First-principles data

Calculations on the Σ51 (551)[1-10] symmetric tilt grain boundary in fcc Cu with r²SCAN (remark: this method missed its lab check) yield a GBE of 0.791 J m-2 and a ΔV/A of 0.26 Å.
With ωB97M-V//ωB97X-D3(BJ), we obtain for gaseous WCl4(OH)⁻ (anion of: tetrachloro(hydroxo)tungsten) a ground-state multiplicity of 3.